Calculations on the etch step (*O)3Si(NH2) + HCl(g) → (*O)2SiCl(NH2) + *OH (HCl breaking the Si-O back bond) on α-cristobalite SiO2(101) with a surface NH2 density of 4.9 nm⁻² (simulation cell of 1.63 nm²) with r2SCAN+rVV10 (remark: the surface is metastable, as it has a lower form; charges from the smooth valence density) yield a total Bader charge of the atoms that came from the gas (at the transition state) of -0.09 e and a total Bader charge of the atoms that came from the gas (with the products adsorbed) of -0.12 e.